compound & symmetry & case & theory & remark & result \\
\hline
zinc-blende AlAs & - & aluminum-site tantalum, charge state +2 & DFT (r2SCAN) & - & onsite force constant Φii of the tantalum atom along any direction 17.6 eV/Å² \\
wurtzite AlN & P63mc & aluminum-site tantalum, charge state +1, 1 unpaired electron & DFT (r2SCAN) & the force constants are rough & on-site IFC of Ta (softest axis) 20.0 eV/Å²; on-site force constant of Ta along the intermediate principal axis 22.8 eV/Å²; on-site IFC of Ta (stiffest axis) 32.0 eV/Å² \\